Formula & System & Theory & Remark & Result \\
\hline
Al(CH$_3$)$_3$* → Al(CH$_3$)$_2$* + CH$_3$* on Mo(321) precovered with 5.4 Al atoms/nm² & surface cell area 1.11 nm² & optB88-vdW//rev-vdW-DF2 & the same calculation in rev-vdW-DF2 missed its lab check on clean surfaces' barriers; an adsorbed state may be short-lived; it may split as it lands; the barrier may be too low, as DFT didn't follow the whole path & transition-state energy relative to the adsorbed reactant 0.04 eV \\
reaction AlH(CH3)2* → AlH(CH3)* + CH3* on Al-terminated RuAl(100) precovered with 1.9 tmm per nm² & 1.07 nm² cell, tmm: trimethylenemethane & r²SCAN+rVV10//rev-vdW-DF2 & the same calculation in rev-vdW-DF2 missed its lab check on clean surfaces' barriers & transition-state energy relative to the adsorbed reactant 1.21 eV; reverse activation barrier from the separately adsorbed products 0.75 eV; apparent activation energy relative to the gas-phase reactant -1.04 eV; E$_{TS}$(covered) − E$_{TS}$(clean), both relative to the gas phase 0.38 eV \\
reaction Rh(Me-amd)(CO)2* → Rh(Me-amd)(CO)* + CO* on Rh(111) precovered with 10.2 O per nm² & 1.57 nm² cell, Me-amd: N,N'-dimethylacetamidinate & RPBE//rev-vdW-DF2 & the reactant is unbound in this method, so this means little; the top lies below the separated reactants or products & transition-state energy relative to the adsorbed reactant -0.46 eV \\
reaction Ni(EtCp)* → Ni* + (EtCp)* on Al-terminated NiAl(100) & - & optB88-vdW//rev-vdW-DF2 & the same calculation in rev-vdW-DF2 missed its lab check & transition-state energy relative to the adsorbed reactant 1.18 eV \\
Cl transfer from adsorbed SiCl$_2$I$_2$ to the Ni/Si-terminated NiSi(010) surface (unit cell with b < a < c) to give SiClI$_2$* and Cl* & - & RPBE//rev-vdW-DF2 & the path may rise further; only an estimate, as no saddle converged; the reactant is unbound in this method, so this means little & transition-state energy relative to the adsorbed reactant 0.24 eV \\
reaction Ru(Me-amd)2(CO)2* → Ru(CH3NC(CH3)NCH2)(Me-amd)(CO)2* + H* on Ru(0001) precovered with 12.6 Si per nm² & 1.59 nm² cell, Me-amd: N,N'-dimethylacetamidinate & r²SCAN+rVV10//rev-vdW-DF2 & the same calculation in rev-vdW-DF2 missed its lab check on clean surfaces' barriers; the surface itself rearranges; an adsorbed state may be short-lived; the layer has a lower arrangement that the search missed; the search may have missed a lower arrangement of the layer & transition-state energy relative to the adsorbed reactant 0.47 eV \\